Calculated properties

## V4W3Ru2 (space group P-3m1)
DFT (r2SCAN) results
worst-axis resistivity scaling figure of merit ρ0 × λ: 13.8 ×10⁻¹⁶ Ω m²

## Mg3Ni7As4 (space group No. 12)
DFT (r2SCAN) results
worst-axis resistivity scaling figure of merit ρ0 × λ: 28.7 ×10⁻¹⁶ Ω m²